Simulation summary

crystal & space group & case & theory & energy of substitution [eV] \\
\hline
Pd9Ta2Mg & P4/mmm & niobium on the tantalum site, substitution level 1/8 & PET-OMat-S (machine-learned potential) & 0.31 \\
A15 Mo3Si & Pm-3n & Zn substituting for Mo, 1 in 24 & PET-OMat-S (machine-learned potential) & 1.80 \\